How well do first-principles methods describe Ta2VC2 (R-3m)?

### Lattice constant c
| source | value | notes |
|---|---|---|
| measured | 21.81 Å | hexagonal cell, X-ray powder diffraction |
| DFT (PBEsol) | 21.5 Å | calculated |
| DFT (r2SCAN) | 21.61 Å | calculated |

### Lattice constant a
| source | value | notes |
|---|---|---|
| measured | 3.045 Å | hexagonal cell, X-ray powder diffraction |
| DFT (r2SCAN) | 3.083 Å | calculated |
| DFT (PBEsol) | 3.066 Å | calculated |